Simulation summary

| formula | space group | case | theory | result |
|---|---|---|---|---|
| TiSnSe4 | P2221 | on the lattice of TiSnS4 | r²SCAN | ⟨d_NN⟩ 2.435 Å; ⟨d⟩ from the Se site to its 2 NNs 2.459 Å |
| Tl2HSBr | P4mm | fixed Tl2HSI cell | r²SCAN | ⟨d_NN⟩ 2.481 Å; ⟨d⟩ from the Br site to its 18 NNs 4.001 Å |
| Cu2ZnGeS2Se2 | Fmm2 | fixed Cu2ZnSiS2Se2 cell | r²SCAN | ⟨d_NN⟩ 2.288 Å; ⟨d⟩ from the Ge site to its 4 NNs 2.314 Å |
| GaAl3As2Sb2 | P3m1 | +3.38% shear strain between [0001] and [11-20] | r²SCAN | ⟨d_NN⟩ 2.518 Å; shortest bond length from Al to its first coordination sphere 2.472 Å; longest Al bond length in the first coordination shell 2.670 Å |
| ordered HgS0.5Te0.5 | P3m1 | fixed Cd2STe cell | r²SCAN | ⟨d_NN⟩ 2.622 Å; ⟨d⟩ from the Hg site to its 4 NNs 2.699 Å |
| SrPbS2O8 | P-3m1 | fixed SrCaS2O8 cell | HSE | ⟨d_NN⟩ 1.638 Å; ⟨d⟩ from the Pb site to its 6 NNs 2.449 Å |
| Y6MoO12 | R-3 | +3% shear deformation between [11-20] and [1-100] | r²SCAN | ⟨d_NN⟩ 2.092 Å; shortest bond length from O to its first coordination sphere 1.924 Å; longest O bond length in the first coordination shell 2.290 Å |
| Nb2S5 | Fdd2 | - | GGA-PBEsol | ⟨d_NN⟩ 2.263 Å; lattice parameter a 9.334 Å; cell parameter along the b axis 20.76 Å; lattice constant c 8.055 Å; first-shell ⟨d⟩ at the S site 2.317 Å |
| VS2IBr | P-1 | on the lattice of NbS2IBr | r²SCAN+D3(BJ) | ⟨d_NN⟩ 2.400 Å; ⟨d⟩ from the V site to its 9 NNs 2.618 Å |
| Na6Ga2As3P | Cm | on the lattice of Na6Al2As3P | r²SCAN | ⟨d_NN⟩ 2.687 Å; ⟨d⟩ from the Ga site to its 4 NNs 2.503 Å |
| HfTiGe2C4 | P3m1 | on the lattice of HfTiSi2C4 | r²SCAN | ⟨d_NN⟩ 1.977 Å; ⟨d⟩ from the Ge site to its 4 NNs 1.965 Å |
| YInSe2 | R-3m | fixed ScInSe2 cell | GGA-PBEsol | ⟨d_NN⟩ 2.855 Å; ⟨d⟩ from the Y site to its 6 NNs 2.789 Å |
| IrGe | P2_13 | fixed CoGe cell | r²SCAN | ⟨d_NN⟩ 2.423 Å; ⟨d⟩ from the Ir site to its 13 NNs 2.631 Å |
| NbIrAgPt | Pmmm | on the lattice of NbIrRhPt | GGA-PBEsol | ⟨d_NN⟩ 2.736 Å; ⟨d⟩ from the Ag site to its 12 NNs 2.751 Å |
| Hg2Zn4TeSSe4 | C2 | +1.2% shear deformation between [100] and [010] | HSE | ⟨d_NN⟩ 2.482 Å; shortest bond length from S to its first coordination sphere 2.352 Å; longest S bond length in the first coordination shell 2.613 Å |
| SrY2P | R-3m | on the lattice of CaY2P | r²SCAN | ⟨d_NN⟩ 3.027 Å; ⟨d⟩ from the Sr site to its 12 NNs 3.956 Å |
| BaCoPtP2 | I-4m2 | fixed BaCoNiP2 cell | r²SCAN | ⟨d_NN⟩ 2.490 Å; ⟨d⟩ from the Pt site to its 4 NNs 2.299 Å |
| Ca4Pt | Pm-3m | fixed Ca4Ni cell | r²SCAN | ⟨d_NN⟩ 3.021 Å; ⟨d⟩ from the Pt site to its 6 NNs 2.789 Å |
| Ga2AlPSb2 | P3m1 | +2% biaxial strain in the (10-10) plane, other dimensions held | r²SCAN | ⟨d_NN⟩ 2.534 Å; shortest bond length from Ga to its first coordination sphere 2.391 Å; longest Ga bond length in the first coordination shell 2.704 Å |
| ordered In0.8Al0.2N | Imm2 | [010] axis strained by +2.4%, remaining dimensions unchanged | r²SCAN | ⟨d_NN⟩ 2.069 Å; shortest bond length from Al to its first coordination sphere 1.914 Å; longest Al bond length in the first coordination shell 1.985 Å |
| Y4RuZn3 | P4/mmm | on the lattice of Y4RuCu3 | r²SCAN | ⟨d_NN⟩ 2.965 Å; ⟨d⟩ from the Zn site to its 8 NNs 3.009 Å |
| ordered Hf0.75Zr0.25N | Pmm2 | fixed Hf3TiN4 cell | r²SCAN | ⟨d_NN⟩ 2.226 Å; ⟨d⟩ from the Zr site to its 6 NNs 2.249 Å |
| KMgRhCl6 | P312 | fixed RbMgRhCl6 cell | r²SCAN | ⟨d_NN⟩ 2.479 Å; ⟨d⟩ from the K site to its 6 NNs 3.271 Å |
| Lu3ScS8 | P1 | on the lattice of YLu3S8 | r²SCAN | ⟨d_NN⟩ 2.472 Å; ⟨d⟩ from the Sc site to its 7 NNs 2.721 Å |